Computed values

With r2SCAN + SOC, we obtain for holes in Ba3SiS5 (space group Pnma) a Seebeck coefficient at 600 K (doping 1e+18 per cm³) of 767 μV/K, a Seebeck coefficient at 600 K (doping 1e+19 per cm³) of 569 μV/K, a Seebeck coefficient at 600 K (doping 1e+20 per cm³) of 371 μV/K and a Seebeck coefficient at 600 K (doping 1e+21 per cm³) of 173 μV/K.